Calculated properties

a mean-field microkinetic model on optB88-vdW//rev-vdW-DF2 (worse than guessing on published processes) run on thermal ALD of Co on Co(0001) using Co(acac)2 and NH3, doses: 10 Pa for 2 s then 100 Pa for 10 s, with 5 s purges, acac: acetylacetonate (remark: this model missed its lab check; the model has no sink for the precursor's carbon, so any that stays limits growth; saturation is unsure, as dense layers rebuild the surface; no growth of Co, with solid C favoured; that may be false, as this functional puts deposition too far uphill) finished: net Co growth per cycle (100 °C) = 0.00 atoms/nm², net Co growth per cycle (200 °C) = 0.00 atoms/nm², net Co growth per cycle (300 °C) = 0.15 atoms/nm²